First-principles data

formula  space group  functional  L*  a* value  yellowness (b*)  C*ab
Nb2Si  P-62m  DFT (r2SCAN)  81  -5  9  10
Ag5Au6  C2/m  DFT (r2SCAN)  88  3  22  22
CaMg4Ge3  P4/mmm  DFT (r2SCAN)  76  0.00  -3  3
SrCaAu  I4mm  DFT (r2SCAN)  89  -8  24  26
MgAgAu  Imm2  DFT (r2SCAN)  94  -5  20  20
TiMo4Al  C2/m  DFT (r2SCAN)  80  0.00  0.00  0.00
Ca4PtGe3  Pmm2  DFT (r2SCAN)  71  -3  0.00  3
NbIrB3  Cmcm  DFT (r2SCAN)  77  2  -2  3
YIr2GaSi  P4/nmm  DFT (r2SCAN)  75  6  -5  7
V3W2Mo3  Immm  DFT (r2SCAN)  81  0.00  2  2
RhCu5Al6  Cmmm  DFT (r2SCAN)  83  -2  0.00  2
NaCl-type TbS  -  DFT (r2SCAN)  92  -5  27  27
Sr2NiZn  R3m  r2SCAN+rVV10  81  -2  5  6
Pd6In2H  Fm-3m  DFT (r2SCAN)  85  -1  7  7
AgPdSe2  R3m  DFT (r2SCAN)  76  -3  -2  3
LaRhPdSn  P-6m2  DFT (r2SCAN)  74  3  3  5
CuPd2O4  Fd-3m  r2SCAN+U  79  -11  18  21
CaZn4Si3  P4/mmm  DFT (r2SCAN)  79  2  -2  3
Mg2ZrPt9  P4/mmm  DFT (r2SCAN)  82  -3  -7  7
BaMg6Ga2  P4/mmm  DFT (r2SCAN)  87  -1  0.00  1
La2Ir3PtGa4  P-4m2  DFT (r2SCAN)  77  -3  -2  3
YMg2Ag2Sn2  R-3m  DFT (r2SCAN)  77  2  -2  3
CaSc2Cu3  P4/mmm  DFT (r2SCAN)  73  7  14  16
Ru5Si3  Pbam  DFT (r2SCAN)  79  1  -3  3